DFT (r2SCAN) run on tetragonal ordered Hf0.5Zr0.5O2 (#115), at 10 GPa finished: change in volume = -4.498 %
DFT (r2SCAN) run on rhombohedral ordered SnS0.25Se0.25Te0.5 (#166), at 1.5 GPa finished: change in volume = -2.844 %
DFT (r2SCAN) run on rhombohedral AlBN2 (#160), at 10 GPa finished: change in volume = -3.498 %
DFT-PBEsol run on AlB2P3 (P3m1), at 5 GPa finished: change in volume = -4.026 %
DFT (r2SCAN) run on 8H-CSi (#186), at 2.5 GPa finished: change in volume = -1.071 %
DFT (r2SCAN) run on IrNiCu (I4mm), at 10 GPa finished: change in volume = -3.826 %
DFT (r2SCAN) run on rhombohedral CsO3RbSn2 (#166), at 4.5 GPa finished: change in volume = -12.68 %
DFT (r2SCAN) run on tetragonal BeCdO2 (#122), at 1.5 GPa finished: change in volume = -1.034 %
DFT (r2SCAN) run on tetragonal ordered Mg0.5Zn0.5O (#141), at 7.5 GPa finished: change in volume = -3.765 %
DFT (r2SCAN) run on tetragonal Al3As2Sb (#119), at 6 GPa finished: change in volume = -7.231 %
DFT (r2SCAN) run on tetragonal Ga2LaLuZr (#119), at 8 GPa finished: change in volume = -9.151 %
hybrid DFT (HSE06) run on tetragonal CuGaI4 (#82), at 2 GPa finished: change in volume = -16.53 %
DFT (r2SCAN) run on tetragonal MgO3Zn2 (#139), at 4.5 GPa finished: change in volume = -2.288 %
DFT (r2SCAN) run on tetragonal Cu2PbSe4Zn (#82), at 2 GPa finished: change in volume = -3.073 %
DFT (r2SCAN) run on tetragonal CdK2S4Sn (#121), at 3 GPa finished: change in volume = -8.783 %
DFT (r2SCAN) run on tetragonal ordered Cs0.5Na0.5MgAs0.75P0.25 (#107), at 2 GPa finished: change in volume = -7.424 %
r2SCAN+D3(BJ) run on rhombohedral STeW (#160), at 1.5 GPa finished: change in volume = -2.882 %
DFT (r2SCAN) run on rhombohedral As2Ga7Sb5 (#160), at 1 GPa finished: change in volume = -1.675 %
DFT (r2SCAN) run on tetragonal C3Si2 (#119), at 2.5 GPa finished: change in volume = -1.001 %
DFT (r2SCAN) run on Pb4CdSTe4 (R-3m), at 8 GPa finished: change in volume = -12.03 %
DFT (r2SCAN) run on tetragonal Cl4Cs2F2Ge (#139), at 1 GPa finished: change in volume = -6.851 %
DFT (r2SCAN) run on rhombohedral CrCuSe2 (#160), at 10 GPa finished: change in volume = -9.277 %
DFT (r2SCAN) run on alpha-quartz SiO2 (P3221), at 1.5 GPa finished: change in volume = -3.542 %
DFT (r2SCAN) run on rhombohedral BiCaO3 (#146), at 5 GPa finished: change in volume = -4.671 %